Calculated properties

[HSE06 (relaxed in HSE06)] interstitial O in amorphous In2O3, at a site where it rests at charge 0 as a peroxide ion, with O bonded to In at 2.20 Å, In at 2.49 Å, In at 2.58 Å, In at 2.65 Å, and O bonded to In at 2.21 Å, In at 2.27 Å, In at 2.31 Å (remark: a learned potential made the glass; not checked against measurements, and a related check on crystals missed; one site in one model): (0/2-) CTL above the VBM = 1.45 eV
[r2SCAN with HSE06 band edges + a polaron self-interaction correction] ordered Hf0.5Zr0.5O2 (#4), point defect Sc(Zr), an ordered alloy (remark: less sure for a partly filled d or f shell; a charge may not be stable; the host's gap may be too narrow; this method missed its lab check): (+/0) CTL above the VBM = 0.87 eV, (+/0) CTL below the CBM = 4.84 eV, (0/-) CTL above the VBM = 0.88 eV, (0/-) CTL below the CBM = 4.83 eV
[HSEsol] HfSiO4 (I41/amd), Al on Si's site next to F on O's site, in its lowest form at each charge (remark: not checked against measurements): (+/0) CTL above the VBM = 0.15 eV, pressure coefficient of the (+1/0) charge transition level with respect to the valence band edge = -4 meV/GPa, linear pressure coefficient of E_CBM − ε(+1/0) = 27 meV/GPa
[HSE06] Cu2O (Pn-3m), interstitial H, net spin 1 μB at charge 0 and 0 μB at charge -1, in a metastable form at charge 0: (0/-) CTL above the VBM = 0.98 eV, (0/-) CTL below the CBM = 1.05 eV
[DD-r2SCAN] monoclinic ZrO2 (#14), Ge(Zr)-Ta(Zr), in its lowest form at each charge (remark: its two charges lie on unlike sites or axes; not checked against measurements): (+/-) CTL above the VBM = 4.17 eV, pressure coefficient of the (+1/-1) charge transition level with respect to the valence band edge = 42 meV/GPa, linear pressure coefficient of E_CBM − ε(+1/-1) = -40 meV/GPa
[DD-RSH-CAM] rutile SnO2 (#136), point defect Sr(Sn) (remark: the host's gap may be too wide): (2+/+) CTL above the VBM = 1.10 eV, (2+/+) CTL below the CBM = 3.05 eV, (+/0) CTL above the VBM = 1.44 eV, (+/0) CTL below the CBM = 2.70 eV, (0/-) CTL above the VBM = 2.01 eV, (0/-) CTL below the CBM = 2.13 eV
[HSE06] ordered AlSb0.75As0.25 (#215), point defect Ag(i), an ordered alloy (remark: a lower state may be missing; spin-orbit coupling matters here, and is left out; a less sure level; may be too deep; less sure for a partly filled d or f shell; this method missed its lab check): (+/0) CTL above the VBM = 1.39 eV, (+/0) CTL below the CBM = 0.03 eV
[r²SCAN] monoclinic HfO2 (#14), C(O)-Sn(Hf), in its lowest form at each charge (remark: its two charges lie on unlike sites or axes; not checked against measurements): (2+/2-) CTL above the VBM = 2.14 eV, pressure coefficient of the (+2/-2) charge transition level with respect to the valence band edge = 9 meV/GPa, linear pressure coefficient of E_CBM − ε(+2/-2) = -4 meV/GPa
[DD-RSH-CAM] rhombohedral LaAlO3 (#167), point defect Si(O) (remark: r2SCAN misplaces the host's 4f levels; the host's gap may be too wide): (4+/2+) CTL above the VBM = 4.15 eV, (4+/2+) CTL below the CBM = 2.27 eV, (2+/0) CTL above the VBM = 4.41 eV, (2+/0) CTL below the CBM = 2.01 eV
[r2SCAN with HSE06 band edges] ordered In0.25Al0.75As (#215), point defect N(i), an ordered alloy (remark: a lower state may be missing): (+/0) CTL above the VBM = 0.14 eV, (+/0) CTL below the CBM = 2.01 eV, (0/-) CTL above the VBM = 0.99 eV, (0/-) CTL below the CBM = 1.16 eV, (-/3-) CTL above the VBM = 1.77 eV, (-/3-) CTL below the CBM = 0.38 eV
[r2SCAN+rVV10 with HSE06 band edges] B1 PbS, point defect Pt(Pb) (remark: spin-orbit coupling matters here, and is left out; less sure for a partly filled d or f shell; a charge may not be stable; this method missed its lab check): (2+/0) CTL above the VBM = 0.13 eV, (2+/0) CTL below the CBM = 0.67 eV
[HSE06] ordered GeSe0.75S0.25 (#2), point defect Ti(i), an ordered alloy (remark: a lower state may be missing; less sure for a partly filled d or f shell; a charge may not be stable; this method missed its lab check): (-/2-) CTL above the VBM = 1.46 eV, (-/2-) CTL below the CBM = 0.00 eV